{"formula": "Al₄P₃As", "sg": "No. 6", "xc": "LDA", "arithmetic mean of the Voigt and Reuss shear moduli [GPa]": 45.92, "Hill Young's modulus EH [GPa]": 116.7, "isotropic Poisson ratio (VRH)": 0.271, "Vickers hardness predicted by an empirical model [GPa]": 6.934}
{"formula": "BaPbMoWO₈", "sg": "No. 82", "xc": "PET-OMAD-S (machine-learned potential)", "arithmetic mean of the Voigt and Reuss shear moduli [GPa]": 21.37, "Hill Young's modulus EH [GPa]": 57.75, "second-order elastic constant C11 [GPa]": 95.72, "second-order elastic constant C12 [GPa]": 63.90, "second-order elastic constant C13 [GPa]": 46.60, "second-order elastic constant C33 [GPa]": 83.71}